formula & space group & functional & G [GPa] & Young's modulus [GPa] & Poisson's coefficient ν & ρ_calc [g cm⁻³] & B [GPa] & universal anisotropy & measured \\
\hline
PrFeGe2O7 & P21/c & r2SCAN+U & 57.4 & 152 & 0.32 & 5.37 & 138 & 0.65 & - \\
(N2H6)(HPO3F)2 & C2/c & r2SCAN+rVV10 & 10.3 & 28.0 & 0.35 & 2.03 & 30.8 & 2.3 & - \\
Al₂BaSe₄ & P4/nbm, #125 & r2SCAN+rVV10 & 19.5 & 49.0 & 0.25 & 4.23 & 32.4 & 0.35 & Al2BaSe4 (P4/nnc): density = 4.18 g/cm³ (directly measured density) \\
As₂Co₂Sr & I4/mmm, #139 & DFT-r2SCAN & 41.2 & 104 & 0.27 & 6.47 & 73.3 & 0.87 & - \\
AlCuF₆ & R3̄, #148 & DFT-r2SCAN & 59.0 & 131 & 0.11 & 3.99 & 50.3 & 2.1 & - \\
SbSn₃Y₂ & I4₁/amd, #141 & DFT-r2SCAN & 37.3 & 93.1 & 0.25 & 6.80 & 60.1 & 0.63 & - \\
Se₃Ti₂ & R3̄c, #167 & DFT-r2SCAN & 46.2 & 117 & 0.27 & 5.27 & 83.5 & 0.38 & - \\
La₃NiZn & C2/m, #12 & DFT-r2SCAN & 11.1 & 30.8 & 0.39 & 6.90 & 44.9 & 2.2 & - \\